{"formula": "dangling-bond center on nitrogen bonded to two silicon atoms in the interfacial region of SiO2 on Si3N4", "case": "6.0 Å deep in a-Si3N4, measured from interface 2", "xc": "HSE06", "remark": "one site in one model; shallow levels aren't counted", "stable charge state at the VBM of amorphous Si3N4 [e]": 1, "thermodynamically stable charge state for EF at the a-Si3N4 CBM [e]": -1}